Calculated properties

amorphous InGaZnO4, Zn atom (bonded to 4 O at 1.91 to 2.13 Å), defect-free, quenched sample 2; HSE06 on r2SCAN geometries (remark: such values missed their lab check; a learned potential made the glass); ⁶⁷Zn NQCC (C_Q) 33.4 MHz
monoclinic HfO2(001) with a bridging hydroxyl coverage of 7.6 OH/nm², reaction O-H* + TaCl5 → O-TaCl4* + HCl (first ligand exchange), 1.06 nm² cell; r2SCAN+rVV10 (remark: this method missed its lab check on barriers; a lower path may exist); activation energy with respect to the adsorbed reactant 0.69 eV; apparent barrier referenced to separated reactants -1.59 eV; overall energy barrier including desorption (largest rise from any state to a later one) 0.69 eV
methylated amorphous SiO2 (a model of SiOCH), with 2.8 Si-CH3 and 1.4 OH per nm², reaction OH* + FC6H4NH2 → C6H5FN* + H2O, 1.45 nm² cell, gas at 10 Pa; transition-state theory on r2SCAN+rVV10 (remark: not checked against measurements; one patch of a glass that a learned potential made; the slab may have a lower form; with estimated vibrations); −kB d ln k_des/d(1/T) of the gaseous product at 250 °C 0.39 eV; log10 of the prefactor of desorption of the gaseous product in s⁻¹ at 250 °C 16.4; log10(k_des/s⁻¹) of the gaseous product at 250 °C 12.6
isolated slab with 5 metal-atom layers built from bulk ferroelectric Pca21 Hf0.5Zr0.5O2 in the (111) orientation, polar axis c, Hf and Zr in alternate planes, 1×2 cell, with 3 × (OH⁻ added on the positive face and H⁺ added on the negative face) per 91 Å² cell; r2SCAN+rVV10 (remark: not checked against measurements); average cation–OH bond length for 2-fold coordinated OH on the negative polar surface 2.22 Å; average Bader charge of OH coordinated to 2 cations on the negatively polarized surface -0.71 e
free pair of neutral gallium and thallium atoms, lowest electronic state found, the interaction energy over the bare nuclei's repulsion; scalar-relativistic r2SCAN (remark: not checked against measurements; lacks spin-orbit coupling, which matters here); screening function of the repulsive pair potential at 1.1 Å 0.00404; screening function of the repulsive pair potential at 1.2 Å 0.00278; screening function of the repulsive pair potential at 1.3 Å 0.00191; screening function of the repulsive pair potential at 1.4 Å 0.00131; screening function of the repulsive pair potential at 1.5 Å 0.000895; screening function of the repulsive pair potential at 1.6 Å 0.000599
wurtzite Ga0.75Sc0.25N with Gd on 2.08% of the cation sites, stress-free, one quasi-random Ga35Sc12GdN48 cell; DFT-r2SCAN (remark: not checked against measurements); open-circuit longitudinal sound velocity along the c axis 7.19 km s⁻¹
perovskite SrTiO3 with 4 Ca for Sr in 8 formula units, one quasi-random cell, (001) film at -2% biaxial strain, space group P42mc, pseudocubic axes a ≤ b; DFT-PBEsol (remark: not checked against measurements; the perovskite cell's tilts and polarity may come from its cation order; for one orientation of the dopants; omits the quantum motion that keeps real SrTiO3 non-polar; includes local shifts around the defects); average Ti polar off-centering along a 0.000 Å; mean Ti polar displacement ⟨ub⟩ 0.000 Å; mean polar off-centring of titanium along the c axis 0.230 Å
gaseous In(OAc)2, name: bis(acetato)indium; ωB97M-V//ωB97X-D3(BJ) (remark: not checked against measurements); VIE 8.17 eV; AIE 6.88 eV; EA_v 1.78 eV; adiabatic electron affinity 2.61 eV; first VDE of the corresponding monoanion 3.41 eV
AlH on the mixed aluminum/iridium-terminated IrAl (110) surface; optB88-vdW//rev-vdW-DF2 (remark: the same calculation in rev-vdW-DF2 missed its lab check; some starts fell apart, so it may be short-lived); energy of formation from Al(s) and H2(g) -1.45 eV
pristine Mo(110), Cl atom (bonded to 3 Mo of the surface) of reacted HCl (split into Cl (on Mo) and H (on Mo)), coverage 0.89 per nm²; r2SCAN ΔSCF on r2SCAN+rVV10 geometries (remark: other products may be lower); Fermi-referenced Cl 2p3/2 XPS binding energy calibrated to a single measured peak 199.38 eV
interstitial O in amorphous In-Zn oxide (In:Zn = 2:1), at a site where it rests at charge 0 as a peroxide ion, with O bonded to In at 2.21 Å, In at 2.27 Å, In at 2.27 Å, and O bonded to In at 2.09 Å, In at 2.36 Å, In at 2.64 Å; DD-PBE0 (remark: a learned potential made the glass; not checked against measurements, and a related check on crystals missed; a single hole may be bound too weakly; one site in one model); effective correlation energy U_eff -0.77 eV
wz-AlN with a cation-site Lu concentration of 8.33%, (0001) film at -2% biaxial strain, one quasi-random Al44Lu4N48 cell, single domain; DFT-PBEsol (remark: not checked against measurements); elastic constant C11 370 GPa; elastic constant C12 161 GPa; elastic constant C13 121 GPa; elastic constant C33 354 GPa; elastic constant C44 92 GPa
pristine Ru(0001), surface Ru atom (bonded to 9 Ru, and to N of the adsorbate; level with the adsorbate-free surface's top heavy atom) beside the adsorbed product of the step aniline → NHPh* + H* (aniline dissociates at a bond to H), coverage 0.99 per nm²; r2SCAN+rVV10 (remark: the product may have lower forms); shortest Ru-Ru bond distance 2.59 Å; largest bond length d(Ru–Ru) 2.75 Å; interatomic distance of the Ru-N bond (substrate to adsorbate) 2.12 Å
a shorted capacitor of polar (Pca21) Hf0.5Zr0.5O2 (001) between W(110) electrodes, 8 cation planes thick, ordered alloy, bcc W strained to fit the film, abrupt single-domain model, polarization counted from cubic fluorite, with Ti in place of all the outermost cations at its top interface, polarized toward the top interface; TASK on r2SCAN+rVV10 geometries (remark: not checked against measurements); change in electron barrier height at the top interface relative to the stoichiometric interface 0.15 eV
wurtzite-phase AlN (0001) layer between two grounded Re (0001) contacts, 8 cation planes thick, hcp Re strained to fit the film, abrupt single-domain model, planes counted from the interface that the polarization points away from; r2SCAN+rVV10 (remark: not checked against measurements); Fermi-level density of states of cation layer 1 0.0063 per eV per cation; Fermi-level density of states of cation layer 2 0.00049 per eV per cation; Fermi-level density of states of cation layer 3 5.7e-05 per eV per cation; Fermi-level density of states of cation layer 4 9e-06 per eV per cation; Fermi-level density of states of cation layer 5 4.3e-05 per eV per cation; Fermi-level density of states of cation layer 6 0.00023 per eV per cation
breaking of the silicon–silicon bond in SiH2(OH)-Si(SiH3)(GeH3)2 (a molecular model of SiGe) by the F⁻ ion in water, 3 further explicit waters, etchant at 1 mol/L, associative path; ωB97M-V/C-PCM//B3LYP-D4 (remark: this method missed its lab check); relative Gibbs energy of the pre-reactive complex (25 °C, separated reactants as zero) 24.2 kJ/mol; ΔG_TS1 relative to the sum of the isolated reactants (Si–F bond making, T = 25 °C) 38.7 kJ/mol; G(first intermediate, adduct) − G(separated reactants) at 25 °C 26.3 kJ/mol; relative Gibbs energy of TS2 (Si-Si cleavage, 25 °C, separated reactants = 0) 36.2 kJ/mol; Gibbs free energy change at 25 °C from the separated reactants to the second intermediate, with the bond broken and a new group bonded to the central atom 0.2 kJ/mol; Gibbs free energy change at 25 °C from the isolated reactants to the third transition state (transfer of hydrogen) 17.0 kJ/mol
gaseous InMe(iBu)⁺, singlet, cation of: isobutyl(methyl)indium; ωB97X-D3(BJ); zero-point vibrational energy 4.300 eV
H_i point defect near the interface of a-ZrO2 on a-Al2O3, 2.7 Å into the amorphous Al2O3 from interface 1, bonded to 1 O at charge +1, bonded to 1 Al at charge -1; DFT-HSE06 (remark: one site in one model; a metastable level; this method missed its lab check); defect level (0/-1) above EV of a-ZrO2 2.38 eV; EC − Et (0/-1, a-ZrO2) 2.69 eV; defect level (0/-1) above EV of a-Al2O3 2.33 eV; EC − Et (0/-1, a-Al2O3) 3.10 eV
gas-phase dissociative ionization e⁻ + ZnMe2(NCMe) → ZnMe2 + MeCN⁺ + 2 e⁻, NCMe: acetonitrile; B2GP-PLYP-D3(BJ)//ωB97X-D3(BJ) (remark: not checked against measurements); thermodynamic threshold energy at 0 K 12.23 eV
Σ29 (520)[001] symmetric tilt grain boundary in fluorite NiSi2; r2SCAN + Landauer transport (remark: this method missed its lab check on pure metals' clean boundaries; a lower structure may exist; may not be converged); area-specific resistance 4.13 fΩ m²; average electron reflection coefficient 68.6 %; areal Landauer conductance 0.1660 ×10¹⁵ S/m²
β-Si3N4(0001) (OH: 6.0 nm⁻², NH: 6.0 nm⁻²), etch step (*N)2(*NH)SiF + HF(g) → (*N)2SiF2···*NH2 (HF adding across the Si-N back bond (to *NH)), 1.50 nm² cell; HSE06-D3(BJ)//r2SCAN+rVV10 (remark: not checked against measurements; the surface is metastable, as it has a lower form); initial-state adsorption energy Ead (negative for binding) -0.39 eV; reaction energy from separated reactants to product 0.42 eV
barium zirconate in I4/mcm; DFT-PBEsol (remark: its symmetry isn't settled); static relative permittivity (at 0 K) 56.4
model native oxide of Cu: Cu2O(100), bridging OH coverage 5.6 per nm², reaction [C4H9S]* + Ru(tmm)(CO)3 → [C4H9S]Ru(tmm)(CO)2* + CO (Ru(tmm)(CO)3 = tricarbonyl(trimethylenemethane)ruthenium) at a full inhibitor layer of butanethiol (bound by BuSH + OH* → C4H9S* + H2O; 5.6 per nm²), 1.43 nm² cell, gas at 10 Pa; transition-state theory on HSE06-D3(BJ)//r2SCAN+rVV10 (remark: not checked against measurements; from a constrained structure, not a true saddle; the final products' energy is unknown; with estimated vibrations); log10(r_net / s⁻¹) per site at 150 °C, competing reactions neglected -72.1; log10(r_net / s⁻¹) per site at 250 °C, competing reactions neglected -58.5; log10(r_net / s⁻¹) per site at 350 °C, competing reactions neglected -49.2
one Na atom on suspended single-layer 1H-MoS2 containing one Mo vacancy, where it lands, in a periodic sheet of 80 atoms; r2SCAN+rVV10; highest occupied level relative to vacuum on the atom side -5.03 eV; absolute LUMO level on the vacuum scale, atom side -4.72 eV